Simulation summary

Calculations on I4/mmm In(101) on Pnma SrNbO3(010) with r2SCAN+rVV10 yield an ideal work of separation (W_sep) of 1.09 J/m², a minimum atom–atom distance between film and substrate of 3.44 Å and a Φ(In) − Φ(SrNbO3) of 1.63 eV. Calculations on the interface between crystalline WZr and a-HfSiO4 with r2SCAN (remark: a learned potential made the glass; this method failed its lab check) yield an effective metal work function of 4.098 eV. Calculations on the tetragonal Pd4Se(100)/trigonal Mg4Ta2O9(0001) interface with r2SCAN+rVV10 with HSE06 band edges (remark: this method failed a lab check: a barrier's change between two metals on one substrate) yield a Schottky barrier height for electrons of 3.09 eV and a Schottky barrier height for holes of 2.80 eV. Calculations on interfacial Zr_Ni in NiSi2(110)/Si(110) (areal density 1.59 × 10¹⁴ cm⁻²) with HSE06 (remark: another sort of site lies lower; an idealized interface; the same calculation in r2SCAN failed its lab check) yield an n-type SBH of 0.26 eV and a hole Schottky barrier height of 0.89 eV. With r2SCAN+rVV10, we obtain for Im-3m Nb(110) on P-4m2 InGaSb2(100) [zincblende (110)] a minimum atom–atom distance between film and substrate of 2.70 Å and an interfacial dipole of 0.61 eV. With r2SCAN+rVV10 with HSE06 band edges, we obtain for a bilayer with antimony telluride on top of WSSe an electron barrier from WSSe into Sb2Te3 of -1.114 eV. Calculations on L21 Co2FeAl(100) on cubic calcium sulfide (100) with r2SCAN+rVV10 yield a minimum atom–atom distance between film and substrate of 2.49 Å and an interfacial dipole of 1.51 eV. With r2SCAN, we obtain for Bi_Si substitutional impurity at the CoSi2(111)∥Si(111) interface, type-A orientation (areal density 0.65 × 10¹⁴ cm⁻²) (remark: the contact is strongly strained; an idealized interface; this method failed its lab check) an E(impurity at interface) − E(impurity in bulk Si) of -0.42 eV and an energy of segregation to the interface from within CoSi2 of -1.60 eV. With r2SCAN+rVV10, we obtain for hexagonal Nb3S4(11-20) on α-GaGeTe(0001) a minimum atom–atom distance between film and substrate of 3.10 Å and an interfacial dipole of 0.65 eV. Calculations on tetragonal copper dialuminide (110) on antifluorite lithium oxide (111) with r2SCAN+rVV10 (remark: this method failed a lab check: work of separation) yield an ideal work of separation (W_sep) of 0.90 J/m². Calculations on a ScSn2 contact to β-Ga2O3(100) with r2SCAN yield an interfacial energy γ of -3.64 J/m². With r2SCAN+rVV10 with HSE06 band edges, we obtain for the hexagonal Ru7B3(11-20)/hexagonal beryllium oxide (11-20) interface (remark: this method failed a lab check: a barrier's change between two metals on one substrate) a Schottky barrier height for electrons of 4.82 eV and a Schottky barrier height for holes of 4.77 eV. Calculations on a MoAl5 contact to InAlAs2(001) with r2SCAN with HSE06 band edges (remark: this method failed its lab check) yield a Schottky barrier height for electrons of 0.32 eV and a Schottky barrier height for holes of 1.04 eV. Calculations on amorphous HfO2 on AlGaAs2 with r2SCAN (remark: a learned potential made the glass; this method failed its lab check) yield a gate dielectric density of 8.912 g cm⁻³ and an electronic dielectric constant of the gate insulator of 4.128. With r2SCAN+rVV10, we obtain for Cmcm ZrSi2(001) on I-42m Cu2CdGeTe4(110) a minimum atom–atom distance between film and substrate of 2.32 Å and an interfacial dipole of -0.56 eV. Calculations on S in place of Ge at the interface of NiGe(101) on Ge(111) (1.79×10¹⁴ per cm²) with r2SCAN (remark: an idealized interface; this method failed its lab check) yield an E(impurity at interface) − E(impurity in bulk Ge) of -2.93 eV, an energy of segregation to the interface from within NiGe of -1.42 eV, an energy to move the dopant from the germanium interior to the NiGe interior of -1.50 eV and a ΔφBn, doped minus clean interface of -0.11 eV. With r2SCAN+rVV10 with HSE06 band edges, we obtain for the pyrite-type ruthenium ditelluride (111)/rhombohedral alumina(0001) interface a hole barrier from RuTe2 into Al2O3 of 0.67 eV and an electron barrier from Al2O3 into RuTe2 of -6.82 eV. Calculations on the hexagonal manganese bismuth (10-10)/cubic lanthanum phosphide (100) interface with r2SCAN+rVV10 with HSE06 band edges (remark: this method failed a lab check: a barrier's change between two metals on one substrate) yield a Schottky barrier height for electrons of -0.43 eV and a Schottky barrier height for holes of 0.50 eV. Calculations on the monoclinic scandium disilicate (010)/rhombohedral MgPdF6(21-3-2) interface with r2SCAN+rVV10 with HSE06 band edges yield a hole barrier from Sc2Si2O7 into MgPdF6 of 2.53 eV and an electron barrier from MgPdF6 into Sc2Si2O7 of 4.68 eV. Calculations on the interface between largely disordered LuOs and a-HfO2, interfacial oxygen 4.5 nm⁻² with r2SCAN (remark: a learned potential made the glass; this method failed its lab check) yield an effective metal work function of 3.562 eV. With r2SCAN+rVV10, we obtain for B2 PrMg(100) on orthorhombic barium metaniobate (021) (remark: this method failed a lab check: work of separation) an ideal work of separation (W_sep) of 1.35 J/m². With r2SCAN, we obtain for CuZn on H-terminated diamond(001) an interfacial energy γ of 1.45 J/m². With r2SCAN+rVV10 with HSE06 band edges, we obtain for single-layer tin monoxide supported on copper(110) (remark: this method failed a lab check: a barrier's change between two contacts, against spectra) a Schottky barrier height for electrons of 1.624 eV and a Schottky barrier height for holes of 2.364 eV. With r2SCAN+rVV10, we obtain for Ag(111) on SrF2(110) (fluorite structure) an interlayer distance at the interface of 2.85 Å.